DFT results

* Ru8Si9Ge3 (space group C2): TPSSh (remark: doubtful: it includes the strain energy of another functional's geometry) energy of mixing from Ru2Ge3 and Ru2Si3 in the P-4c2 structure 20.13 meV/atom
* Ru8Si3Ge9 (space group P1): HSE06 (remark: doubtful: it includes the strain energy of another functional's geometry) energy of mixing from Ru2Ge3 and Ru2Si3 in the P-4c2 structure 12.54 meV/atom